Calculations on Mg on Zr's site next to a vacancy of O in monoclinic ZrO2 [P21/c] (in its lowest form at each charge) with r²SCAN (remark: not checked against measurements) yield a relaxation volume ΔV_rel of the -2 charge state, Fermi energy at the valence band edge of 0.5 Å^3, a relaxation volume (charge state -2, electron reservoir at the CBM) of 0.2 Å^3, a linear strain dependence of the formation energy under in-plane biaxial tension on (001), defect charge -2, Fermi level pinned at the valence band edge of -69 meV/% and a dE^f/dε under [100] uniaxial tension, charge state -2, EF = EV of -81 meV/%.
With r²SCAN, we obtain for nitrogen at an interstitial site (N_i) in 3C-carborundum [F-43m] (in the lowest form on its migration path) (remark: not checked against measurements) a relaxation volume ΔV_rel of the +1 charge state, Fermi energy at the valence band edge of 10.7 Å^3 and a relaxation volume (charge state +1, electron reservoir at the CBM) of 10.2 Å^3.
Calculations on a carbon-for-aluminum substitution (CAl) in α-aluminum(III) oxide (in its lowest form at each charge) with HSE06 (remark: not checked against measurements) yield a relaxation volume ΔV_rel of the +1 charge state, Fermi energy at the valence band edge of 2.3 Å^3, a relaxation volume (charge state +1, electron reservoir at the CBM) of 10.5 Å^3, a linear strain dependence of the formation energy under in-plane biaxial tension on (001), defect charge +1, Fermi level pinned at the valence band edge of 133 meV/% and a dE^f/dε under [100] uniaxial tension, charge state +1, EF = EV of 47 meV/%.
Calculations on an oxygen–magnesium defect pair (O_i–Mg_Zn) in indium gallium zinc oxide [P2/m] (with its cations ordered, in its lowest form at each charge) with HSE06 (remark: the pair may not be bound; not checked against measurements) yield a relaxation volume of the defect with charge 0 of 8.2 Å^3, a slope of the defect formation energy versus biaxial strain in the (001) plane (tensile positive) for charge state 0 of -123 meV/% and a dE_f/dε (uniaxial stress ∥ [100], tensile ε > 0, q = 0) of -52 meV/%.
With DD-r2SCAN, we obtain for a phosphorus–boron defect pair (PGe–BGe) in zinc-blende SiGe (an ordered alloy, in its lowest form at each charge) (remark: not checked against measurements) a relaxation volume of the defect with charge 0 of -27.0 Å^3, a minimum dE_f/dε over defect orientations for biaxial tensile strain in the (001) plane, charge state 0 of 188 meV/%, a largest (most positive or least negative) strain derivative of the formation energy among defect orientations, (001) biaxial tension, q = 0 of 192 meV/%, a dE_f/dε for uniaxial stress ∥ [110] (ε > 0 in tension, q = 0, min. over orientations) of 89 meV/% and a highest slope of formation energy vs. tensile strain among defect orientations, uniaxial stress along [110], charge 0 of 93 meV/%.
Calculations on the Ru vacancy at the coherent twin boundary on (10-11) in Ru [P63/mmc] with r²SCAN yield a relaxation volume at a bulk-like site far from the fault plane of -4.1 Å^3.
With r²SCAN, we obtain for hydrogen at an interstitial site (H_i) in wolfram [Im-3m] (most stable site, H next to 4 W) (remark: rough, from a coarse k-mesh) a defect relaxation volume of 2.7 Å^3.
Calculations on a chlorine–arsenic defect pair (Cl_i–As_Si) in elemental silicon (in its lowest form at each charge) with r²SCAN (remark: the pair may not be bound) yield a relaxation volume ΔV_rel of the +2 charge state, Fermi energy at the valence band edge of 23.8 Å^3, a relaxation volume (charge state +2, electron reservoir at the CBM) of 18.1 Å^3, a lower bound over defect orientations of the formation energy change per unit tensile biaxial strain in the (001) plane, charge +2, Fermi level at VBM of -183 meV/%, a maximum dE_f/dε over defect orientations for biaxial tensile strain in the (001) plane, q = +2, EF at the VBM of -181 meV/%, a lowest slope of formation energy vs. tensile strain among defect orientations, uniaxial stress along [110], charge +2, Fermi level at the valence band maximum of -164 meV/% and an upper limit over orientations of the formation energy vs. tensile strain slope, uniaxial stress along [110], charge +2, Fermi energy at the valence band edge of -5 meV/%.
With DD-r2SCAN, we obtain for a rhenium-for-silicon substitution (ReSi) in beta-trisilicon tetranitride (in its lowest form at each charge) (remark: not checked against measurements) a relaxation volume ΔV_rel of the +1 charge state, Fermi energy at the valence band edge of 7.2 Å^3 and a relaxation volume (charge state +1, electron reservoir at the CBM) of 9.4 Å^3.
With DD-r2SCAN, we obtain for a fluorine-for-oxygen substitution (FO) in rutile germanium(IV) oxide (in its lowest form at each charge) (remark: not checked against measurements) a relaxation volume ΔV_rel of the +1 charge state, Fermi energy at the valence band edge of 1.6 Å^3, a relaxation volume (charge state +1, electron reservoir at the CBM) of 9.9 Å^3, a linear strain dependence of the formation energy under in-plane biaxial tension on (001), defect charge +1, Fermi level pinned at the valence band edge of -33 meV/% and a dE^f/dε under [100] uniaxial tension, charge state +1, EF = EV of -9 meV/%.
With HSE06, we obtain for a silicon–silicon defect pair (SiHf–SiHf) in ferroelectric orthorhombic hafnium(IV) oxide (in its lowest form at each charge) (remark: not checked against measurements) a relaxation volume ΔV_rel of the -2 charge state, Fermi energy at the valence band edge of 10.2 Å^3, a relaxation volume (charge state -2, electron reservoir at the CBM) of 7.4 Å^3, a linear strain dependence of the formation energy under in-plane biaxial tension on (001), defect charge -2, Fermi level pinned at the valence band edge of -209 meV/% and a dE^f/dε under [100] uniaxial tension, charge state -2, EF = EV of -67 meV/%.
With HSE06, we obtain for a zirconium-for-aluminum substitution (ZrAl) in aluminium nitride (in its lowest form at each charge) (remark: not checked against measurements) a relaxation volume ΔV_rel of the -1 charge state, Fermi energy at the valence band edge of 10.9 Å^3, a relaxation volume (charge state -1, electron reservoir at the CBM) of 3.9 Å^3, a linear strain dependence of the formation energy under in-plane biaxial tension on (001), defect charge -1, Fermi level pinned at the valence band edge of -396 meV/% and a dE^f/dε under [100] uniaxial tension, charge state -1, EF = EV of -141 meV/%.